Calculated properties

NiTm₂BaO₅ in Pnma
functional: r²SCAN+U
mean spins with what they induce (Ni): 2 μB

double perovskite YNMO
functional: r²SCAN+U
mean spins with what they induce (Ni): 2 μB
mean spins with what they induce (Mn): 3 μB

PtCo₂Rb₂S₄ in Fmmm
functional: r2SCAN
mean spins with what they induce (Co): 1 μB

NH₄Fe(SO₄)₂·2H₂O in P1
functional: r²SCAN+U+rVV10
mean spins with what they induce (Fe): 5 μB